DFT results

compound & case & theory & remark & result \\
\hline
Zr-doped InGaZnO$_4$ (R3m, 25% of Zn sites substituted, 3.1×10²¹ cm⁻³) & crystal with separate Ga and Zn layers, neutral dopants in a periodic supercell, undoped r2SCAN lattice parameters, without SOC & HSE06 on r2SCAN geometries & this method missed its lab check & band-filling shift of the absorption edge for as many electrons in the rigid bands of the dopant-free host 2.753 eV; electron effective mass from the plasma frequency (undoped host, rigid bands, same n) 0.764 m₀; bare plasma energy for the same number of electrons in the rigid bands of the undoped host 3.33 eV \\
GaAs (F-43m) with S on 3.7% of the As sites (8.1×10²⁰ cm⁻³) & periodic array of neutral dopants, at the undoped r2SCAN lattice, no spin-orbit coupling & LAK on r2SCAN geometries & the same calculation in HSE06 missed its lab check; the sampled k-points may miss some valleys & upward shift of the absorption onset energy (pristine host, same electron density, uniform neutralising background) 0.651 eV; optical effective mass for the same electron doping modelled by a uniform neutralising background instead of dopants 0.217 m₀; unscreened plasma frequency of the undoped host with the same number of electrons in a jellium background 2.27 eV \\